Computed values

rSCAN run on trigonal Hf2ZrSiC4 [P3m1], ordered, space group P3m1, 30% unlike pairs (remark: doubtful: it includes the strain energy of another functional's geometry) finished: E_rel (reference: P3m1 ordering, 20% unlike pairs) = 0.827 meV per atom
SCAN+rVV10 run on trigonal CdMg2ZnS4 [P3m1], ordered, space group P3m1, 30% unlike pairs (remark: doubtful: it includes the strain energy of another functional's geometry) finished: E_rel (reference: P3m1 ordering, 20% unlike pairs) = 0.134 meV per atom